DFT results

gaseous GaMe(NMe3) (name: methyl(trimethylamine)gallium) was studied in ωB97M-V//ωB97X-D3(BJ), where its gallium 4s content of the orbital vacated by vertical electron removal equals 32 %, its gallium 4p content of the orbital vacated by vertical electron removal equals 27 %, its carbon 2p content of the orbital vacated by vertical electron removal equals 27 %, its fraction of the orbital vacated by vertical ionization not spanned by the occupied free-atom shells equals 4 % and its RMS radius of the orbital vacated by vertical ionization equals 1.9 Å.
Within ωB97M-V//ωB97X-D3(BJ), gaseous GaF(NH2) (name: amidofluorogallium) is found to have a gallium 4s content of the orbital vacated by vertical electron removal of 43 %, a gallium 4p content of the orbital vacated by vertical electron removal of 21 %, a nitrogen 2p content of the orbital vacated by vertical electron removal of 14 %, a fluorine 2p content of the orbital vacated by vertical electron removal of 10 %, a fraction of the orbital vacated by vertical ionization not spanned by the occupied free-atom shells of 7 % and an RMS radius of the orbital vacated by vertical ionization of 1.7 Å.